Simulation summary

GGA-PBEsol run on TiAg3 [Pmmn, no. 59] finished: formation energy per atom = 0.02 eV atom⁻¹